Calculated properties

DFT (r2SCAN) gives Ni substituting for Al at the Σ5 (210)[001] symmetric tilt grain boundary in L12 Al3Sc (0.89 solute atoms per nm²) (remark: not checked against measurements) a minimum E_seg with respect to an equivalent bulk Al3Sc site (negative if bound) of -0.96 eV.